First-principles data

PET-OMat-S (machine-learned potential) predicts that Ti2WZr2C5 (space group R3m, #160) has a second-order elastic constant C44 of 185.4 GPa, a ν_VRH of 0.217, a longitudinal wave velocity of the polycrystalline aggregate of 7.945 km s⁻¹, a transverse acoustic velocity vT in polycrystalline form of 4.775 km s⁻¹ and a θD from the mean sound velocity of 700.1 K. SevenNet-l3i5 (machine-learned potential) predicts that Mg6CuGa2 (space group P-62m) has a second-order elastic constant C44 of 15.44 GPa, a ν_VRH of 0.370, a longitudinal wave velocity of the polycrystalline aggregate of 4.443 km s⁻¹, a transverse acoustic velocity vT in polycrystalline form of 2.020 km s⁻¹ and a θD from the mean sound velocity of 251.7 K. SevenNet-l3i5 (machine-learned potential) gives Ta2Ca3O3Se4 (space group P6_3, #173) a second-order elastic constant C44 of 18.75 GPa, a ν_VRH of 0.343, a longitudinal wave velocity of the polycrystalline aggregate of 3.581 km s⁻¹, a transverse acoustic velocity vT in polycrystalline form of 1.751 km s⁻¹ and a θD from the mean sound velocity of 213.1 K. PBEsol predicts that V2FeNi3 (space group P4/mmm) has a second-order elastic constant C44 of 146.6 GPa, a ν_VRH of 0.305, a longitudinal wave velocity of the polycrystalline aggregate of 6.531 km s⁻¹, a transverse acoustic velocity vT in polycrystalline form of 3.458 km s⁻¹ and a θD from the mean sound velocity of 514.7 K. MACE-MPA-0 (machine-learned potential) predicts that YLiO2 (space group P63/mmc) has a second-order elastic constant C44 of 2.44 GPa and a ν_VRH of 0.385. PET-OMat-S (machine-learned potential) predicts that Fe4MnV5 (space group P4/mmm, #123) has a second-order elastic constant C44 of 78.87 GPa, a ν_VRH of 0.349, a longitudinal wave velocity of the polycrystalline aggregate of 6.336 km s⁻¹, a transverse acoustic velocity vT in polycrystalline form of 3.054 km s⁻¹ and a θD from the mean sound velocity of 447.8 K. SevenNet-0 (machine-learned potential) predicts that Ru4Ti3Mg (space group R-3m, #166) (at the lattice parameters of MgTi3Fe4) has a second-order elastic constant C44 of 74.47 GPa, a ν_VRH of 0.381, a longitudinal wave velocity of the polycrystalline aggregate of 6.915 km s⁻¹, a transverse acoustic velocity vT in polycrystalline form of 3.035 km s⁻¹ and a θD from the mean sound velocity of 431.8 K. SevenNet-0+D3(BJ) (machine-learned potential) gives Zn2Cd2SSe3 (space group P-421m) a second-order elastic constant C44 of 19.75 GPa, a ν_VRH of 0.382, a longitudinal wave velocity of the polycrystalline aggregate of 3.888 km s⁻¹, a transverse acoustic velocity vT in polycrystalline form of 1.697 km s⁻¹ and a θD from the mean sound velocity of 195.9 K. r2SCAN predicts that Fe2BeSi (space group P4/mmm, #123) (remark: doubtful: differences from other cells or methods may come from unequal k-meshes, smearings or other settings) has a second-order elastic constant C44 of 156.4 GPa. PET-MAD-S 1.6 (machine-learned potential) gives In6ZnBa (space group P4/mmm, #123) a second-order elastic constant C44 of 25.49 GPa, a ν_VRH of 0.293, a longitudinal wave velocity of the polycrystalline aggregate of 3.244 km s⁻¹, a transverse acoustic velocity vT in polycrystalline form of 1.757 km s⁻¹ and a θD from the mean sound velocity of 193.3 K. PET-MAD-S 1.6 (machine-learned potential) predicts that Sr4P2ClI (space group R-3m, #166) has a second-order elastic constant C44 of 19.09 GPa, a ν_VRH of 0.238, a longitudinal wave velocity of the polycrystalline aggregate of 3.961 km s⁻¹, a transverse acoustic velocity vT in polycrystalline form of 2.322 km s⁻¹ and a θD from the mean sound velocity of 240.5 K. PET-MAD-S 1.6 (machine-learned potential) predicts that Rh5ScSb (space group P4/mmm, #123) has a second-order elastic constant C44 of 84.98 GPa, a ν_VRH of 0.346, a longitudinal wave velocity of the polycrystalline aggregate of 5.001 km s⁻¹, a transverse acoustic velocity vT in polycrystalline form of 2.429 km s⁻¹ and a θD from the mean sound velocity of 320.2 K.